Computed values

Sc4GaB3O12 (P-1) / r2SCAN (remark: doubtful) / mh* (harmonic average over directions): 2.399 m₀
YIn2GaO6 (P-6m2) / r2SCAN (remark: doubtful) / mh* (harmonic average over directions): 1.905 m₀
HfTeHBr (R3m) / rev-vdW-DF2 / mh* (harmonic average over directions): 0.730 m₀ / Hill shear modulus: 24.40 GPa / VRH Young's modulus: 61.02 GPa / elastic constant C11: 137.7 GPa / elastic constant C12: 38.16 GPa
Cs2Ca2Br5Cl (Amm2) / PBEsol+D3(BJ) (remark: doubtful) / mh* (harmonic average over directions): 1.496 m₀
ordered Sn0.5Ge0.5S0.5Te0.25Se0.25 (Pm) / vdW-DF3-opt1 / mh* (harmonic average over directions): 0.424 m₀ / mixing energy relative to SnGeSSe and SnGeSTe in the Pmn21 structure: 4.504 meV/atom
LiZrIrPb (F-43m) / r2SCAN / mh* (harmonic average over directions): 0.604 m₀
ordered Mg0.25Cd0.25Zn0.5O (R3m) / PBEsol / mh* (harmonic average over directions): 0.447 m₀ / Hill shear modulus: 30.68 GPa / VRH Young's modulus: 85.03 GPa / elastic constant C11: 169.4 GPa / elastic constant C12: 99.32 GPa
CaInAlTe4 (P4/nbm) / r2SCAN / mh* (harmonic average over directions): 0.531 m₀ / max. Γ phonon freq. (computed cell): 329.6 cm-1